Calculated properties

With GGA-PBEsol, we obtain for ScAgO2 (P6_3/mmc) (+0.5% isotropic strain within the (0001) plane) (remark: without LO-TO splitting) a maximum zone-center phonon frequency (no LO-TO splitting) of 670 cm⁻¹.
Calculations on CrSbF6 (R-3) (shear strain of +3% between the [1-100] and [0001] directions) with GGA-PBEsol yield a wavenumber of the lowest-lying optical phonon at the Brillouin zone centre (negative if imaginary) of 84.56 cm⁻¹.
Calculations on Ba2AuO2Br (R-3m) with BLYP yield a bulk modulus K of 36 GPa.
Calculations on Nb3W2 (I4/mmm) with AM05 yield a density of states N(E) averaged over approximately EF ± 0.2 eV of 0.829 states/eV per atom.
Calculations on Sr4GeSI2 (P2/m) with PET-OMat-S (machine-learned potential) (remark: without LO-TO splitting) yield a maximum zone-center phonon frequency (no LO-TO splitting) of 181 cm⁻¹.
Calculations on KBrCl2 (P63/mmc) with PET-MAD-S 1.6 (machine-learned potential) yield an average volume per atom of 40.1 Å3/atom.
With GGA-PBEsol, we obtain for Si2GeSn (P3m1) (under 1 GPa pressure) an average volume per atom of 23.5 Å3/atom.
Calculations on GaPSiTe (P3m1) with r2SCAN+rVV10 yield an electron effective mass of 0.28 mₑ.
With HSE, we obtain for LiScAuGa (F-43m) (on the lattice of LiScAuAl) a calculated bandgap energy of 0.61 eV.
With HSE, we obtain for Na6In2As3P (Cm) a calculated lowest direct bandgap of 1.143 eV.
With DFT-LDA, we obtain for LiLuNiSn (F-43m) an average volume per atom of 15.6 Å3/atom.
Calculations on rock-salt BaTe (Fm-3m) with GGA-PBEsol yield a mean phonon thermal conductivity κph at a temperature of 300 K of 8.134 W/(m K) and an isotropic average of the lattice thermal conductivity tensor at 300 K in the absence of isotopic disorder of 8.368 W/(m K).
Calculations on GeBiSe3 (R-3) with r2SCAN+D3(BJ) yield an electron effective mass of 0.15 mₑ.
With r²SCAN, we obtain for GaAl2N3 (P4/nmm) (-2.4% isotropic strain within the (110) plane) an average volume per atom of 8.4 Å3/atom.
With WC, we obtain for YPd (Cmcm) an average volume per atom of 21.6 Å3/atom.
Calculations on Cd2MgS2Te (Imm2) with DFT-LDA yield an average volume per atom of 26.1 Å3/atom.
Calculations on CrMn2Ga (Fm-3m) with GGA-PBEsol (remark: doubtful) yield a C12 of 180.2 GPa, a C44 of 123.7 GPa, a maximum atom-resolved spin moment of 0.935 μ_B, a Poisson's ratio (Voigt–Reuss–Hill average) of 0.312, a speed of sound (longitudinal, polycrystalline) of 6.447 km/s and an isotropic aggregate VS of 3.367 km/s.
With HSE, we obtain for BaTiP2 (C2/m) a calculated bandgap energy of 0.00 eV.
Calculations on Ca3MgPSbI2 (Pm) with PET-MAD-S 1.6+D3(BJ) (machine-learned potential) (remark: without LO-TO splitting) yield a maximum zone-center phonon frequency (no LO-TO splitting) of 295 cm⁻¹.
With r²SCAN, we obtain for NaSc2BiO6 (R3) a density of 5.449 g/cc, a mean nearest-neighbor separation of 2.091 Å, a length of lattice vector a of 5.481 Å, a lattice constant c of 14.69 Å and an average distance from the Sc site to the atoms in its nearest-neighbour shell of 2.126 Å.
With GGA-PBEsol, we obtain for Ta2AgGa5 (P4/mmm) a density of states N(E) averaged over approximately EF ± 0.2 eV of 0.462 states/eV per atom, an arithmetic mean of the Voigt and Reuss shear moduli of 66.06 GPa, an aggregate Young's modulus Y (VRH) of 170.8 GPa, a C11 of 200.6 GPa, a C12 of 133.3 GPa and a C13 of 87.66 GPa.
With r²SCAN, we obtain for Li2MgSiSe3S (P1) (remark: doubtful) an electron effective mass of 0.49 mₑ.
With r2SCAN+D3(BJ)-ATM, we obtain for CsMg4SbBi2 (P4/mmm) an average volume per atom of 32.5 Å3/atom.
Calculations on RbLiMg3O4 (Cm) with LAK (remark: doubtful) yield a reciprocal of the direction-averaged inverse hole effective mass of 4.583 mₑ.
With rMS-RPBEl, we obtain for KSnAs (R3m) a formation enthalpy of -0.38 eV atom⁻¹.
Calculations on InGaN2 (P2/m) with r²SCAN yield a formation enthalpy of 0.02 eV atom⁻¹.
With r²SCAN, we obtain for InScB2Sb4 (I-42m) a density of states N(E) averaged over approximately EF ± 0.2 eV of 0.111 states/eV per atom.
With BLYP, we obtain for La3CuGe3 (Imm2) a density of states N(E) averaged over approximately EF ± 0.2 eV of 0.827 states/eV per atom.
With HSE, we obtain for AuCu2Sn (Amm2) a formation enthalpy of -0.04 eV atom⁻¹.
Calculations on MgCu2VTe4 (I-42m) with r2SCAN+rVV10 yield an average volume per atom of 27.9 Å3/atom.
Calculations on Ti2CuAg3 (P-6m2) (+1.5% isotropic strain within the (11-20) plane) with EAM (force field) yield a wavenumber of the lowest-lying optical phonon at the Brillouin zone centre (negative if imaginary) of -40.69 cm⁻¹.
With BEEF-vdW, we obtain for Sc2TeS (P63/mmc) a formation enthalpy of -1.55 eV atom⁻¹.